Computed values

compound & symmetry & case & method & remark & result \\
\hline
FeMn4Ni4Pt & P4mm, No. 99 & - & PET-OMat-S (machine-learned potential) & doubtful: it relaxed to a cell whose proportions differ from the given one's by over 8% & arithmetic mean of the Voigt and Reuss shear moduli 38.06 GPa; Hill-averaged Young's modulus 105.4 GPa; C11 181.6 GPa; C12 121.6 GPa; C13 151.6 GPa; C33 158.6 GPa \\
C20H10N4S2 & P-1 & at 3 GPa & r²SCAN+D3(BJ) & without LO-TO splitting & top zone-centre optical mode 3258 1/cm \\